Computed values

1. diamond cubic Si (space group Fd-3m), Sn on Si's site next to interstitial Cu, charge +1, atom: Si with 3 Si at 2.34 to 2.37 Å, 1 Cu at 2.47 Å and 1 Sn at 2.59 Å, 2.5 Å from the defect: PBEsol ΔSCF on r2SCAN geometries (remark: such values missed their lab check; one k-point can split like atoms by about 0.3 eV; the frozen core may make Si's shifts 10 to 20% too large) core-level Si 2p binding-energy shift (relative to the perfect crystal) 0.34 eV
2. nitrided SiO2 on Si(001), Si atom (bonded to 3 O at 1.62 to 1.64 Å and 1 Si at 2.36 Å; 0.2 Å into the amorphous SiO2 from the interface) in a stack: HSE06 ΔSCF (remark: atoms' shifts narrowly missed their lab check; one small model of the interface; the frozen core made Si's shifts 12% too large in test molecules; includes this model's interface dipole) core-level Si 2p binding-energy shift (relative to the mean line inside the Si) 2.58 eV
3. SiO2/4H-SiC (polar faces), Si atom (bonded to 4 O at 1.56 to 1.76 Å; 0.0 Å from the defect's centre; 4.3 Å into the amorphous SiO2 from the interface at the Si face (0001) of 4H-SiC) at a Si dangling bond (backed by three O) (charge +1; 4.3 Å into the amorphous SiO2 from the interface at the Si face (0001) of 4H-SiC) in a stack: r2SCAN ΔSCF on HSE06 geometries (remark: atoms' shifts narrowly missed their lab check; one small model of the interface; the frozen core made Si's shifts 12% too large in test molecules; includes this model's interface dipole) core-level Si 2p binding-energy shift (relative to the mean line inside the 4H-SiC without the defect) 4.21 eV
4. aluminum-doped HfO2/SiO2 on (001) silicon, Si atom (bonded to 4 Si at 2.33 to 2.37 Å; 1.8 Å into the Si from the Si/SiO2 interface at the channel's upper face) in a stack: HSE06 ΔSCF (remark: atoms' shifts narrowly missed their lab check; one small model of the interface; the frozen core made Si's shifts 12% too large in test molecules) core-level Si 2p binding-energy shift (relative to the mean line inside the Si) -0.24 eV